Fe₂MnNi₂ in R-3m, iron-site copper (CuFe), 1-in-14 replacement by GGA-PBEsol → substitution energy 0.3 eV
Na3GaI4 in I4/mmm, neutral Ga-on-Na antisite (site 1 of 2), 32-atom cell, from the pure elements by GGA-PBEsol → formation energy 2.0 eV
AsSc₃Te₃ in P2₁/m by r2SCAN meta-GGA → lattice constant a 8.197 Å, lattice constant b 4.038 Å, lattice constant c 11.45 Å
KGaH in C2/m, #12, rubidium atom occupying a potassium lattice site, on 1 of 24 sublattice sites by MACE-MPA-0 (machine-learned potential) → substitution energy 0.1 eV
GeO₈Si₂Zn₂ in C2/m by rigid-ion Morse (force field) (remark: doubtful: it relaxed to a cell whose proportions differ from the given one's by over 8%) → volume 10 Å³ per atom
AuHfIn in I4/mmm, (110) face, 4.8 Å thick layer by SOGGA → work function 4.2 eV
B₄Fe₃Mn in Pmm2, iron-site copper (CuFe) (site 3 of 3), 1-in-12 replacement by GGA-PBEsol → density of states within about 0.4 eV of the Fermi level 0.715 states/eV per atom, spin polarisation near the Fermi level -35.28 %, net spin moment of the cell 18.03 μB, largest spin moment on one atom 1.429 μB
Ba₂CdSb₂ in Ibam, neutral cadmium-on-barium antisite defect (CdBa), supercell size: 30 atoms by DD-RSH-CAM → calculated widest gap near the Fermi level 0.682 eV, calculated gap between filled and empty levels 0.682 eV